DFT results

LiCuBr2 (P4/mmm) by rSCAN (remark: doubtful) -> electron band mass 0.24 mₑ
YSi2TaO8 (I-4m2) by DFT (PBEsol) -> lowest optical-branch frequency at the BZ center (negative for an imaginary mode) 113.7 cm-1, mean electronic dielectric constant ε_∞ 4.191, direction-averaged n(0) 2.047, birefringence Δn (n_e − n_o) 0.082
TiIr2NbO8 (Cmmm), pressure: 8 GPa by r2SCAN meta-GGA -> theoretical E_gap 0.00 eV
LiZnBiS4 (I-4), at 0.5 GPa by DFT (PBE) -> hole effective mass (harmonic mean over directions) 0.445 mₑ
CaMg2As2 (P-3m1), biaxially strained by -0.8% in the (0001) plane by HSE06@PBE -> theoretical direct band gap 2.523 eV
Ti4AgCu3 (Amm2) by PET-MAD-S 1.6 (machine-learned potential) -> cell volume per atom 14.8 Å³/atom
NiW (P4/mmm) by PET-OMat-S (machine-learned potential) -> elastic tensor component C44 147.9 GPa
ordered Sb2Se2.5S0.5, two-dimensional structure by DFT (PBE) -> electron band mass 0.22 mₑ
Hf4CN3 (I4/mmm), pressure: 4 GPa by LAK -> mean density of states in a window of roughly ±0.2 eV centred on E_F 0.236 states/eV per atom
K2Be2AsSb (P-6m2) by DFT (PBEsol) -> cell volume per atom 24.8 Å³/atom
Ba2HgFeS4 (P4/mmm) by DFT (PBEsol) (remark: without LO-TO splitting) -> top zone-centre optical mode 357 cm-1
PdSeS (Pca21) by rev-vdW-DF2 -> cell volume per atom 20.2 Å³/atom
ordered Hf0.5Ti0.5N (P4/mmm), uniaxial [110] strain of +1.6% by PET-OMat-S (machine-learned potential) -> cell volume per atom 10.9 Å³/atom
HfTiGe2 (Amm2) by PET-MAD-S 1.6 (machine-learned potential) -> cell volume per atom 17.1 Å³/atom
WSSe, two-dimensional structure, ΔL/L_0 = +3% along the in-plane direction orthogonal to a shortest lattice vector, other dimensions clamped by DFT (PBEsol) -> average nearest-neighbor distance ⟨d_NN⟩ 2.447 Å, thickness between the outermost atoms 3.339 Å, smallest first-neighbour distance of selenium 2.525 Å, distance from Se to its farthest first-shell neighbor 2.552 Å
ordered Ta0.5Nb0.5S4 (P422), strained +2.4% in shear between [100] and [001] by DFT (PBEsol) -> mean density of states in a window of roughly ±0.2 eV centred on E_F 0.246 states/eV per atom, E(ε) − E(0) 1.377 meV/atom, shear stress component 1.014 GPa